Simulation summary

PET-OMAD-S (machine-learned potential) gives SrSnN in P4/nmm a bulk modulus of 65 GPa.
DFT-HSE06 predicts that ZrS in P-62m has a density of states within about 0.2 eV of the Fermi level of 0.209 states/eV per atom.
WC predicts that YAu4Sn in P6/mmm has a calculated band gap of 0.00 eV.
HSE12 predicts that Ir4NiPd3Si4 in I-42m has a density of states within about 0.4 eV of the Fermi level of 0.375 states/eV per atom.
DFT-HSE06 gives LaMo2Si2C in P4/mmm (+2.4% uniaxial strain along [110]) a lowest optical phonon at the zone centre (negative if imaginary) of 117.7 cm⁻¹.
DFT-PBEsol predicts that Ca3GeO5 in P-43m has an elastic constant C44 of 46.43 GPa, a Poisson's ratio (Hill average) of 0.361, a longitudinal speed of sound in a polycrystal of 6.402 km/s, a transverse speed of sound in a polycrystal of 2.987 km/s and an elastic Debye temperature of 413.3 K.
optB88-vdW predicts that Nb2Ni in I4/mcm has a calculated band gap of 0.00 eV.
DFT-r2SCAN gives CdHgZn3Se5 in Imm2 a formation energy of -0.70 eV per atom.
DFT-HSE06 predicts that BaZn2InSn in I-4m2 has a calculated band gap of 0.00 eV.
DFT-PBEsol predicts that BaSr2MgTe4 in P2/m has a lowest optical phonon at the zone centre (negative if imaginary) of 40.84 cm⁻¹, a mean electronic relative permittivity of 7.009 and a long-wavelength refractive index (mean over directions) of 2.647.
SevenNet-l3i5 (machine-learned potential) predicts that YZrLi2 in Fm-3m has a volume of 22.4 Å³ per atom.
SevenNet-0 (machine-learned potential) predicts that PdAg2 in P-3m1 has a formation energy of -0.02 eV per atom.